Simulation summary

Formula; Case; Theory; Remark; CBM depth below vacuum [eV]
InI3; two-dimensional crystal; WC; -; 4.5
PtO2; two-dimensional crystal, fixed SnO2 cell; PBEsol; doubtful; 5.4
BiOI; two-dimensional crystal; r2SCAN; -; 4.7
GeSc2Se4; two-dimensional crystal; LDA; doubtful; 5.3
BiSbTe3; sheet, +4% uniaxial strain along a shortest lattice vector; HSEsol; -; 4.6
CrAsS4; two-dimensional crystal, fixed CrPS4 cell; PBEsol; -; 5.5
Pt2SSe3; two-dimensional crystal, fixed Ge2SSe3 cell; LDA; doubtful; 4.7
ScGeBiTe4; two-dimensional crystal, biaxial strain ε∥ = +0.5%; LDA; doubtful; 5.1